AgV2O6 (space group P-1) by r²SCAN => DOS effective mass m<sub>d</sub>* of the conduction band 5.4 m_e, effective conduction band density of states (300 K) 3.2e+20 per cm³, energy separation to the next conduction band of the same spin 1.64 eV, effective mass of holes 1.4 m_e, effective hole mass for density of states calculations 4.2 m_e, effective DOS N<sub>v</sub> (T = 300 K) 2.1e+20 per cm³
Sr<sub>2</sub>MgPuO<sub>6</sub> (space group P2<sub>1</sub>/c, no. 14) by r²SCAN => DOS effective mass m<sub>d</sub>* of the conduction band 19 m_e, effective conduction band density of states (300 K) 2e+21 per cm³, gap to the next-higher conduction band 0.00 eV, effective hole mass for density of states calculations 28 m_e, effective DOS N<sub>v</sub> (T = 300 K) 3.7e+21 per cm³, energy spacing of the two uppermost valence bands 0.00 eV
Rb<sub>2</sub>CaF<sub>4</sub> (space group I4/mmm, no. 139) by r²SCAN => DOS effective mass m<sub>d</sub>* of the conduction band 0.54 m_e, effective conduction band density of states (300 K) 9.9e+18 per cm³, gap to the next-higher conduction band 2.19 eV, effective mass of holes 16 m_e, effective hole mass for density of states calculations 25 m_e, effective DOS N<sub>v</sub> (T = 300 K) 3.1e+21 per cm³
RaAc<sub>2</sub>MnS<sub>5</sub> (space group I4/mcm, no. 140) by r2SCAN+rVV10 => DOS effective mass m<sub>d</sub>* of the conduction band 0.55 m_e, effective conduction band density of states (300 K) 1e+19 per cm³, energy separation to the next conduction band of the same spin 0.16 eV, effective mass of holes 2.5 m_e, effective hole mass for density of states calculations 6.0 m_e, effective DOS N<sub>v</sub> (T = 300 K) 3.6e+20 per cm³
BaSm2O4 (space group Pnma) by r²SCAN => DOS effective mass m<sub>d</sub>* of the conduction band 0.74 m_e, effective conduction band density of states (300 K) 1.6e+19 per cm³, gap to the next-higher conduction band 0.37 eV, effective mass of holes 4.2 m_e, effective hole mass for density of states calculations 3.7 m_e, effective DOS N<sub>v</sub> (T = 300 K) 1.8e+20 per cm³
A-type dieuropium trioxide (space group P-3m1, no. 164) by r²SCAN => DOS effective mass m<sub>d</sub>* of the conduction band 11 m_e, effective conduction band density of states (300 K) 8.9e+20 per cm³, energy separation to the next conduction band of the same spin 0.29 eV, energy of the opposite-spin conduction band minimum above the CBM 3.65 eV, effective mass of holes 2.8 m_e, effective hole mass for density of states calculations 4.6 m_e
Rb<sub>2</sub>PbCoF<sub>6</sub> (space group C2/m, no. 12) by r2SCAN+U => DOS effective mass m<sub>d</sub>* of the conduction band 19 m_e, effective conduction band density of states (300 K) 2.1e+21 per cm³, energy separation to the next conduction band of the same spin 0.50 eV, effective mass of holes 9.6 m_e, effective hole mass for density of states calculations 7.4 m_e, effective DOS N<sub>v</sub> (T = 300 K) 5e+20 per cm³
C<sub>2</sub>H<sub>4</sub>LiNaO<sub>5</sub> (space group P-1, no. 2) by r2SCAN+rVV10 => DOS effective mass m<sub>d</sub>* of the conduction band 5.6 m_e, effective conduction band density of states (300 K) 3.4e+20 per cm³, gap to the next-higher conduction band 0.06 eV, effective mass of holes 22 m_e, effective hole mass for density of states calculations 13 m_e, effective DOS N<sub>v</sub> (T = 300 K) 1.2e+21 per cm³
MgMnSnO<sub>4</sub> (space group Imma, no. 74) by r2SCAN+U => DOS effective mass m<sub>d</sub>* of the conduction band 0.33 m_e, effective conduction band density of states (300 K) 4.7e+18 per cm³, energy separation to the next conduction band of the same spin 2.19 eV, effective mass of holes 2.9 m_e, effective hole mass for density of states calculations 6.1 m_e, effective DOS N<sub>v</sub> (T = 300 K) 3.8e+20 per cm³
C<sub>9</sub>H<sub>21</sub>Bi (space group Pc, no. 7) by r2SCAN+rVV10 => DOS effective mass m<sub>d</sub>* of the conduction band 3.0 m_e, effective conduction band density of states (300 K) 1.3e+20 per cm³, gap to the next-higher conduction band 0.12 eV, effective mass of holes 3.0 m_e, effective hole mass for density of states calculations 6.8 m_e, effective DOS N<sub>v</sub> (T = 300 K) 4.5e+20 per cm³
BaHoCuTe<sub>3</sub> (space group Cmcm, no. 63) by r2SCAN+rVV10 => DOS effective mass m<sub>d</sub>* of the conduction band 0.55 m_e, effective conduction band density of states (300 K) 1e+19 per cm³, gap to the next-higher conduction band 0.43 eV, effective mass of holes 0.46 m_e, effective hole mass for density of states calculations 0.51 m_e, effective DOS N<sub>v</sub> (T = 300 K) 9.3e+18 per cm³
TlYBi<sub>2</sub>O<sub>6</sub> (space group R3, no. 146) by r²SCAN => DOS effective mass m<sub>d</sub>* of the conduction band 5.0 m_e, effective conduction band density of states (300 K) 2.8e+20 per cm³, gap to the next-higher conduction band 1.21 eV, effective mass of holes 5.4 m_e, effective hole mass for density of states calculations 5.5 m_e, effective DOS N<sub>v</sub> (T = 300 K) 3.2e+20 per cm³
Gd(OH)S (space group P2<sub>1</sub>/m, no. 11) by r²SCAN => DOS effective mass m<sub>d</sub>* of the conduction band 3.6 m_e, effective conduction band density of states (300 K) 1.7e+20 per cm³, energy separation to the next conduction band of the same spin 0.02 eV, effective mass of holes 1.1 m_e, effective hole mass for density of states calculations 2.3 m_e, effective DOS N<sub>v</sub> (T = 300 K) 8.9e+19 per cm³
Fe<sub>2</sub>GaO<sub>4</sub> (space group C2/c, no. 15) by r2SCAN+U => DOS effective mass m<sub>d</sub>* of the conduction band 10 m_e, effective conduction band density of states (300 K) 8.3e+20 per cm³, energy separation to the next conduction band of the same spin 0.12 eV, effective mass of holes 7.7 m_e, effective hole mass for density of states calculations 9.2 m_e, effective DOS N<sub>v</sub> (T = 300 K) 7e+20 per cm³
LiSrYS<sub>3</sub> (space group C2/m, no. 12) by r²SCAN => DOS effective mass m<sub>d</sub>* of the conduction band 0.49 m_e, effective conduction band density of states (300 K) 8.5e+18 per cm³, gap to the next-higher conduction band 0.82 eV, effective mass of holes 1.4 m_e, effective hole mass for density of states calculations 3.1 m_e, effective DOS N<sub>v</sub> (T = 300 K) 1.3e+20 per cm³
TiMnRhGe (space group F-43m, no. 216) by r²SCAN => DOS effective mass m<sub>d</sub>* of the conduction band 5.8 m_e, effective conduction band density of states (300 K) 3.5e+20 per cm³, gap to the next-higher conduction band 0.04 eV, effective mass of holes 0.41 m_e, effective hole mass for density of states calculations 0.80 m_e, effective DOS N<sub>v</sub> (T = 300 K) 1.8e+19 per cm³